Computed values

With optB86b-vdW, we obtain for Al4CoIrRh in Amm2 (-2% biaxial strain in the (001) plane) an average DOS within approximately ±0.2 eV of the Fermi level of 0.397 states/eV per atom.